First-principles data

MFM capacitor at V = 0 (film: Pca21 Hf0.5Zr0.5O2 (001), both electrodes: Mo (110)), 8 cation planes thick, ordered alloy, bcc Mo strained to fit the film, abrupt single-domain model, polarization counted from cubic fluorite, with 1/2 O added and 1/2 H added for each outermost cation at its top interface, polarized toward the top interface, planes counted from the interface that the polarization points away from by r2SCAN+rVV10 (remark: not checked against measurements) => average Bader charge of the cations in cation plane 7 2.67 e, average Bader charge of the cations in cation plane 8 2.51 e
MFM capacitor at V = 0 (film: Pca21 Hf0.5Zr0.5O2 (001), both electrodes: W (110)), 8 cation planes thick, ordered alloy, bcc W strained to fit the film, abrupt single-domain model, polarization counted from cubic fluorite, with 1/2 O removed and 1/2 N added for each outermost cation at its top interface, polarized toward the top interface, planes counted from the interface that the polarization points away from by r2SCAN+rVV10 (remark: not checked against measurements) => average Bader charge of the cations in cation plane 7 2.66 e, average Bader charge of the cations in cation plane 8 2.26 e